Calculated properties

## Al2InMgSr (Imm2, orthorhombic), neutral interstitial O atom, supercell size: 25 atoms
r²SCAN+D3(BJ) results
density of states within about 0.4 eV of the Fermi level: 0.258 states/eV per atom

## B2 RuTi (Pm-3m, cubic), Sn-for-Ti substitution, substitution level 1/16
r²SCAN+rVV10 results
density of states within about 0.4 eV of the Fermi level: 0.215 states/eV per atom

## Al4CaIr2Rh (R-3m, rhombohedral), Ru-for-Ir substitution, Ru doping level: 25%
r²SCAN+SOC results
density of states within about 0.4 eV of the Fermi level: 0.246 states/eV per atom

## rock salt NZr, Ca-for-Zr substitution, substitution level 1/27
r²SCAN+SOC results
density of states within about 0.4 eV of the Fermi level: 0.293 states/eV per atom

## Co4Ir (I4/mmm, tetragonal)
r²SCAN results
density of states within about 0.4 eV of the Fermi level: 0.963 states/eV per atom
spin polarisation near the Fermi level: -51.01 %
largest spin moment on one atom: 1.916 μB

## Cu4SbSn (F-43m, cubic), neutral Sn vacancy, supercell size: 24 atoms
PBEsol results
density of states within about 0.4 eV of the Fermi level: 0.350 states/eV per atom

## IrRh8 (I4/mmm, tetragonal), neutral Ir-on-Rh antisite defect (next to 2 Ir and 10 Rh), supercell size: 27 atoms
PBEsol results
density of states within about 0.4 eV of the Fermi level: 1.254 states/eV per atom

## Ga8La2Ni (Cmmm, orthorhombic)
BEEF-vdW results
density of states within about 0.4 eV of the Fermi level: 0.433 states/eV per atom

## B2 AlCo (Pm-3m, cubic), Ni-for-Co substitution, substitution level 1/16
PBEsol results
density of states within about 0.4 eV of the Fermi level: 0.516 states/eV per atom

## Al2RhRu2Ti (P4mm, tetragonal)
r²SCAN results
density of states within about 0.4 eV of the Fermi level: 0.364 states/eV per atom

## HfPt2Si2Ta (Pmn2_1, orthorhombic)
HSE06 results
density of states within about 0.4 eV of the Fermi level: 0.352 states/eV per atom
energy of mixing from HfPtSi and TaPtSi in the Pnma structure: 12.42 meV/atom

## Ta2WN3 (P3), neutral N vacancy, 36-atom cell
r²SCAN+SOC results
density of states within about 0.4 eV of the Fermi level: 0.318 states/eV per atom